crystal & space group & functional & remark & result & experimental value \\
\hline
monoclinic Cs$_2$Mg$_3$SnP$_4$ & Cm, No. 8 & HSE06 hybrid DFT & - & calculated least direct gap 0.78 eV & - \\
monoclinic Y$_2$MoO$_6$ & C2/c, No. 15 & r2SCAN with independent particles and HSE06's gap, where absorption reaches 1 per μm & 0.58 eV above the gap & photon energy at which absorption reaches 1 per μm 4.22 eV & - \\
epsilon-Ti2N & P42/mnm & phonons alone in r2SCAN, at 300 K & - & mean free path of electrons at 300 K in r2SCAN 5.9 nm & - \\
orthorhombic SiS & Pnma, No. 62 & r2SCAN meta-GGA & - & density 2.50 g/cm³; energy above competing phases 481 meV/atom; cohesive energy 3.90 eV/atom & SiS (phase not stated): density 1.85 g/cm³ \\
triclinic BaMg$_3$GeN$_4$ & P-1, No. 2 & r2SCAN meta-GGA & - & shear modulus 75 GPa; Young's modulus 186 GPa & - \\
monoclinic Zr$_2$CuSi$_2$ & C2/m, No. 12 & r2SCAN meta-GGA & - & shear modulus 98 GPa; Young's modulus 242 GPa & - \\
monoclinic ScAl$_7$N$_8$ & Cm, No. 8 & r2SCAN+rVV10 & - & shear modulus 108 GPa; Young's modulus 275 GPa & - \\
rhombohedral Ba$_3$(AsO$_4$)$_2$ & R-3m, No. 166 & HSE06 hybrid DFT & - & calculated least direct gap 6.54 eV; density 5.55 g/cm³; energy above competing phases -152 meV/atom & density 5.6 g/cm³ (trigonal) \\
tetragonal AgCuZnSiTe$_4$ & I-4, No. 82 & Boltzmann equation in r2SCAN+rVV10 & - & share of the lattice thermal conductivity that is tunnelling between modes at 300 K by the Boltzmann equation in r2SCAN 3.00 %; ratio of the best direction's lattice thermal conductivity to the worst's at 300 K by the Boltzmann equation in r2SCAN 1.27; lattice thermal conductivity in its worst direction at 300 K by the Boltzmann equation in r2SCAN 2.34 W/(m K); mean width of the phonons, as a share of their frequency, at 300 K by the Boltzmann equation in r2SCAN 2.00 %; mean lattice thermal conductivity in r2SCAN with dispersion forces at 300 K 2.76 W/(m K) & - \\
triclinic BaGa$_2$GeSe$_6$ & P1, No. 1 & HSE06 hybrid DFT & - & volume 27.6 Å³ per atom & - \\
orthorhombic SmTmO$_3$ & Pnma, No. 62 & PBE0 & 4f levels left out & calculated least direct gap 7.06 eV; calculated band gap with spin-orbit coupling 7.03 eV & - \\
rhombohedral Ti$_3$Co$_4$Cu & R-3m, No. 166 & r2SCAN meta-GGA & - & largest atomic moment 1.19 μB; magnetisation 0.00 T; size of the spin polarisation at Fermi level 0.00 %; lead of parallel spins over the best other order -27 meV per magnetic atom & - \\
monoclinic CuPt$_2$S$_4$ & P2/m, No. 10 & r2SCAN meta-GGA & - & static dielectric constant 17.9 & - \\
monoclinic Sr$_2$PtIn$_3$ & Cm, No. 8 & phonons alone in PBEsol, at 300 K & - & mean free path of electrons at 300 K 9.7 nm & - \\
hexagonal CaIn$_2$P$_2$ & P6$_3$/mmc, No. 194 & r2SCAN meta-GGA & - & lattice thermal conductivity along a at 300 K by the Boltzmann equation in r2SCAN 6.33 W/(m K); lattice thermal conductivity along b at 300 K by the Boltzmann equation in r2SCAN 6.33 W/(m K); lattice thermal conductivity along c at 300 K by the Boltzmann equation in r2SCAN 5.39 W/(m K); free path beyond which half of the heat is carried at 300 K by the Boltzmann equation in r2SCAN 77.1 nm; mean lattice thermal conductivity with one isotope of each element at 300 K by the Boltzmann equation in r2SCAN 6.04 W/(m K); share of the heat-carrying phonons' scattering that is by four-phonon collisions at 300 K by the Boltzmann equation in r2SCAN 5.0 % & - \\
LiCoAsO4 & Pnma & r2SCAN+U & - & volume 10.9 Å³ per atom & - \\